* orthorhombic Y3Ni4Sn4 (Immm): DFT-r2SCAN formation energy -0.58 eV per atom
* rhombohedral SnSb3 (R-3m): DFT-r2SCAN formation energy 0.01 eV per atom
* trigonal Ga2Al2PAs3 (P3m1): MACE-MPA-0 (machine-learned potential) formation energy -0.44 eV per atom
* trigonal Ba2CaScTi2O9 (P-3m1): DFT-r2SCAN formation energy -3.28 eV per atom
* monoclinic YScN2 (C2/m): DFT-PBEsol formation energy -1.92 eV per atom
* Ga5NPAs3 (P1), P1 order with 45% unlike pairs: DFT-PBEsol (remark: doubtful: it relaxed to a cell whose proportions differ from the given one's by over 8%) formation energy -0.27 eV per atom
* tetragonal Pt5Sn2 (P4/mmm): PET-OMat-S (machine-learned potential) formation energy -0.36 eV per atom
* cubic Cs2CuIrCl6 (Fm-3m): DFT (LDA) (remark: doubtful: it includes the strain energy of another functional's geometry) formation energy -1.37 eV per atom
* hexagonal HfSb (P63/mmc): PET-OMAD-S (machine-learned potential) formation energy -0.48 eV per atom
* monoclinic Mg8Pt4Pd2ZnCu (P2/m): PET-MAD-S 1.6 (machine-learned potential) formation energy -0.70 eV per atom
* orthorhombic Mn3In2Si (Cmmm): r2SCAN+rVV10 formation energy -0.03 eV per atom
* rhombohedral Al6TeO12 (R-3): DFT-HSE06 formation energy -2.63 eV per atom